CoCu₂In₆Ni₆ (R3̄); SOGGA11 (remark: doubtful: it includes the strain energy of another functional's geometry); Ni₂CuIn₂–Ni₂CoIn₂ mixing energy (P3̄m1 endmembers as reference): -2.017 meV atom⁻¹